Calculated properties

monoclinic Ru₄Cu₃Al₃ (space group No. 12), -1.5% biaxial strain in the (001) plane
functional: r2SCAN
longest Al bond length in the first coordination shell: 3.167 Å
strain perpendicular to the (001) plane: 2.143 %

monoclinic InAlGa₂S₆ (space group No. 8), +1.5% uniaxial strain along [010]
functional: PBEsol
longest Al bond length in the first coordination shell: 2.524 Å
mean transverse normal strain: -0.441 %

Sc2NbVAl4Sb4 (space group C222), -1.6% biaxial strain in the (010) plane
functional: PBEsol
longest Al bond length in the first coordination shell: 3.544 Å
strain perpendicular to the (010) plane: 0.648 %

monoclinic Zn₆GaAl₃O₁₂ (space group No. 8), -2% uniaxial strain along [001]
functional: PBE
longest Al bond length in the first coordination shell: 2.063 Å
mean transverse normal strain: 0.741 %

orthorhombic Al₂NAs (space group No. 31), +2% uniaxial strain along [100]
functional: LDA
longest Al bond length in the first coordination shell: 1.992 Å
mean transverse normal strain: -0.556 %

monoclinic RhCu₂Al₆ (space group No. 12), -1% uniaxial strain along [100]
functional: PBE
longest Al bond length in the first coordination shell: 3.108 Å
mean transverse normal strain: 0.341 %

orthorhombic aluminum tantalate (space group No. 65), +1% biaxial strain in the (100) plane
functional: PBE
longest Al bond length in the first coordination shell: 2.006 Å
strain perpendicular to the (100) plane: -0.182 %

monoclinic Cd₃AlGaSnO₈ (space group No. 8), +2% biaxial strain in the (010) plane
functional: PBE
longest Al bond length in the first coordination shell: 1.939 Å
strain perpendicular to the (010) plane: -1.962 %

InGa2Al2Sb5 (space group Imm2), at 6 GPa
functional: PBEsol
longest Al bond length in the first coordination shell: 2.593 Å
volume change: -9.075 %

orthorhombic InAlPAs (space group No. 25), at 0.5 GPa
functional: PBE
longest Al bond length in the first coordination shell: 2.478 Å
volume change: -0.768 %

orthorhombic SrAl₂ZrO₆ (space group No. 44), +0.8% biaxial strain in the (001) plane
functional: PBE
longest Al bond length in the first coordination shell: 2.093 Å
strain perpendicular to the (001) plane: -0.435 %

monoclinic SrCaAl₄Si₄ (space group No. 10), -1% biaxial strain in the (001) plane
functional: PBE
longest Al bond length in the first coordination shell: 2.603 Å
strain perpendicular to the (001) plane: 0.598 %

β-copper aluminum oxide, +3% biaxial strain in the (010) plane
functional: PBEsol
longest Al bond length in the first coordination shell: 1.799 Å
strain perpendicular to the (010) plane: -3.051 %

orthorhombic TbAl₄ (space group No. 74)
functional: PBEsol
longest Al bond length in the first coordination shell: 3.104 Å

monoclinic Ru₂Ni₂CuAl₅ (space group No. 10), -2.4% uniaxial strain along [001]
functional: PBEsol
remark: doubtful
longest Al bond length in the first coordination shell: 3.051 Å
mean transverse normal strain: 0.839 %

monoclinic Ga₃AlO₆ (space group No. 8), at 8 GPa
functional: PBE
longest Al bond length in the first coordination shell: 1.797 Å
volume change: -4.473 %

orthorhombic Ga₄AlAs₅ (space group No. 44), +2.25% uniaxial strain along [010]
functional: r2SCAN
longest Al bond length in the first coordination shell: 2.474 Å

monoclinic Ga₃AlN₄ (space group No. 6), at 4 GPa
functional: PBEsol
longest Al bond length in the first coordination shell: 1.892 Å
volume change: -1.884 %

orthorhombic Nb₃Mo₃Al₂ (space group No. 25), -0.8% uniaxial strain along [100]
functional: r2SCAN
longest Al bond length in the first coordination shell: 2.856 Å
mean transverse normal strain: 0.203 %

monoclinic In₃AlSb₄ (space group No. 6), -1% uniaxial strain along [100]
functional: PBE
longest Al bond length in the first coordination shell: 2.758 Å
mean transverse normal strain: 0.298 %

monoclinic InAl₃N₄ (space group No. 6), +4.5% biaxial strain in the (001) plane
functional: PBE
longest Al bond length in the first coordination shell: 2.032 Å
strain perpendicular to the (001) plane: -2.736 %

monoclinic Al₂TaNbO₈ (space group No. 8), -0.75% biaxial strain in the (001) plane
functional: PBE
longest Al bond length in the first coordination shell: 2.023 Å
strain perpendicular to the (001) plane: 0.468 %

Ga2AlSb3 (space group Imm2), +2% uniaxial strain along [100]
functional: PBE
longest Al bond length in the first coordination shell: 2.713 Å
mean transverse normal strain: -0.453 %

orthorhombic Au₂GaAl₃ (space group No. 47), at 9 GPa
functional: PBE
longest Al bond length in the first coordination shell: 2.716 Å
volume change: -8.820 %

eta2-AlCu, +4.5% uniaxial strain along [001]
functional: r2SCAN
longest Al bond length in the first coordination shell: 3.167 Å
mean transverse normal strain: -0.955 %

orthorhombic In₂GaAlSb₄ (space group No. 25), -3% uniaxial strain along [010]
functional: r2SCAN
longest Al bond length in the first coordination shell: 2.690 Å
mean transverse normal strain: 0.750 %

GaAl5PSb4As (space group Pm), +1.5% biaxial strain in the (100) plane
functional: PBE
longest Al bond length in the first coordination shell: 2.741 Å
strain perpendicular to the (100) plane: -0.916 %

monoclinic LaCu₂AlO₄ (space group No. 12), at 5 GPa
functional: PBEsol
longest Al bond length in the first coordination shell: 2.017 Å
volume change: -3.963 %

orthorhombic Sb₂TiAlO₆ (space group No. 25), at 5 GPa
functional: PBEsol
longest Al bond length in the first coordination shell: 1.901 Å
volume change: -4.828 %

orthorhombic Cu₂Al₃ (space group No. 71), +1.6% uniaxial strain along [100]
functional: PBEsol
longest Al bond length in the first coordination shell: 2.824 Å
mean transverse normal strain: -0.656 %

monoclinic Al₂B₃N₃P₂ (space group No. 8), at 10 GPa
functional: r2SCAN
longest Al bond length in the first coordination shell: 1.874 Å
volume change: -4.622 %

monoclinic scandium aluminate (space group No. 15), at 4 GPa
functional: r2SCAN
longest Al bond length in the first coordination shell: 1.877 Å
volume change: -1.822 %